r2SCAN run on PdTi6Ge in Pm-3 finished: colour CIELAB (L*) = 82, colour CIELAB (a*) = 2, colour CIELAB (b*) = 10, colour CIELAB (C*) = 10